DFT results

the Mo-Mn-V-Co compound Mo2Mn2VCo (space group C2/m, #12) was studied in HSE06, where its DOS near E_F (about ±0.4 eV) equals 0.632 states/eV per atom, its arithmetic mean of the Voigt and Reuss shear moduli equals 103.6 GPa, its E_Hill equals 277.7 GPa, its ν_VRH equals 0.340, its speed of sound (longitudinal, polycrystalline) equals 6.784 km s⁻¹ and its polycrystalline transverse sound velocity equals 3.339 km s⁻¹.
Within r2SCAN+D3(BJ), a sheet of WSnS4 (space group C2/m) (4 layers) is found to have a calculated band gap of 0.0 eV.
A substitutional cobalt impurity at the palladium site (Co(Pd)) in Th-Pd-Pb compound ThPdPb (space group F-43m, #216) (sublattice concentration 1/8) was studied in MACE-MPA-0 (machine-learned potential), where its energy of substitution equals 1.4 eV.
Within r2SCAN, a (110) slab of V-Ni-Ga compound VNiGa2 (space group P4/mmm, #123) (t_film = 5.7 Å) (remark: doubtful) is found to have a magnetic moment per atom of 0.2 μ_B/atom.
A (110) slab of Nb-Cu compound NbCu2 (space group I4/mmm, #139) (t_film = 9.6 Å) was studied in BEEF-vdW, where its DOS near E_F (about ±0.2 eV) equals 0.749 states/eV per atom.
Within r2SCAN, a (100) slab of Zr-Co-Al compound Zr2Co2Al (space group Immm, #71) (t_film = 6.0 Å) is found to have a γ_surf of 2.1 J/m^2.
Within LDA, a (11-20) slab of magnesium zinc nitride (MgZn2N2) (space group P-3m1, #164) (t_film = 5.0 Å) (remark: doubtful: it includes the strain energy of another functional's geometry) is found to have a γ_surf of 2.1 J/m^2.
magnesium cadmium telluride (MgCd3Te4) (space group Pm-3m, #221) was studied in LDA, where its ΔH_f equals -0.4 eV/atom.
Within HSE06, a substitutional germanium impurity at the bismuth site (Ge(Bi)) in BaLaNiBiO6 (space group Cm, #8) (sublattice concentration 1/4) (remark: doubtful: it includes the strain energy of another functional's geometry) is found to have an energy of substitution of -7.2 eV.
Within PBEsol, Na substituting for Ca (14-fold site) in Ca5As3 (space group P63/mcm) (1 in 20) is found to have an energy of substitution of 0.8 eV.
Within BEEF-vdW, a (101) slab of copper arsenide (Cu4As) (space group I4/m, #87) (t_film = 9.3 Å) (remark: doubtful: it includes the strain energy of another functional's geometry) is found to have a γ_surf of 1.0 J/m^2.
Within HSE06, lanthanum iridium rhodium arsenide (LaIrRhAs2) (space group Cmme, #67) is found to have a DOS near E_F (about ±0.4 eV) of 0.437 states/eV per atom.
Within rVV10, Hf2Te3Se3 (space group Pm, #6) is found to have a mean atomic volume of 27 Å³/atom.
Within r2SCAN, a GaAlAsSb(100) slab (space group Pmm2, #25) (t_film = 10.5 Å) is found to have an ionization potential of 4.9 eV.
Within HSE06, N substituting for O (site 5 of 7) in BaH2SiP4O14 (space group P-1) (7.14% N) (remark: doubtful: the result may have an error that comes from the set-up or the analysis) is found to have a largest on-site spin moment of 0.300 Bohr magnetons.
Within PBEsol, a LuVO3 perovskite(100) slab (t_film = 11.1 Å) is found to have a WF of 3.5 eV.